When AlGaN3Sc (space group I4mm, #107) (ε_[001] = -0.8%, uniaxial) is calculated with DFT (PBEsol), the energy relative to the unstrained cell is 0.598 meV/atom and the uniaxial stress, positive in tension is -2.310 GPa. We ran DFT (r2SCAN) on GaGe2SrZn (space group I-4m2, #119) and found that its lowest optical phonon at the zone centre (negative if imaginary) is 66.36 cm⁻¹. When ZrRuCoP2 (space group I-4m2) is calculated with PET-OMat-S (machine-learned potential), the shear modulus (Hill average) is 70.21 GPa, the Young's modulus (Hill average) is 188.0 GPa, the elastic constant C11 is 289.6 GPa, the elastic constant C12 is 143.4 GPa, the elastic constant C13 is 139.4 GPa and the elastic constant C33 is 327.6 GPa. When PdPt (space group P-6m2, #187) is calculated with SCAN+rVV10, the density of states within about 0.2 eV of the Fermi level is 1.653 states/eV per atom and the mean Fermi velocity is 3.290 10⁵ m/s. We ran DFT (r2SCAN) on CSi11 (space group P3m1, #156) and found that its lattice constant a is 3.718 Å, its lattice constant c is 18.56 Å, its density is 2.399 g/cm³ and its mean distance to the nearest neighbour is 2.239 Å. When MnTa2V3 (space group R-3m, #166) is calculated with DFT (PBEsol), the lowest optical phonon at the zone centre (negative if imaginary) is 160.6 cm⁻¹. When Au5Mn (space group P-62m, #189) (at a pressure of 3 GPa) is calculated with DFT (r2SCAN), the change in volume is -1.999 %. When Ge3S2Sn3Te4 (space group Cm, #8) is calculated with DFT (r2SCAN), the hole mass (harmonic mean over directions) is 0.252 m_e, the shear modulus (Hill average) is 18.35 GPa, the Young's modulus (Hill average) is 45.38 GPa, the Poisson's ratio (Hill average) is 0.237, the longitudinal speed of sound in a polycrystal is 3.092 km/s and the transverse speed of sound in a polycrystal is 1.816 km/s. We ran DFT (PBEsol) on CuLaSb (space group I41md, #109) (keeping the LaPtSb lattice) and found that its resistivity times mean free path, ρλ (along c) is 39.64 10⁻¹⁶ Ω m². We ran vdW-DF3-opt2 on rock-salt indium(III) arsenide ((001)-plane biaxial strain: +1%) and found that its density of states within about 0.2 eV of the Fermi level is 0.606 states/eV per atom, its mean Fermi velocity is 8.176 10⁵ m/s, its energy relative to the unstrained cell is 1.980 meV/atom and its mean in-plane stress, positive in tension is 1.433 GPa. We ran LAK on CuNbNi2 (space group I4/mmm, #139) and found that its density of states within about 0.2 eV of the Fermi level is 0.872 states/eV per atom and its mean Fermi velocity is 1.706 10⁵ m/s. When F2H4P2Sn (space group C2/m, #12) ((001)-plane biaxial strain: -2%) is calculated with PET-OMAD-S+D3(BJ) (machine-learned potential), the lowest optical phonon at the zone centre (negative if imaginary) is 46.48 cm⁻¹.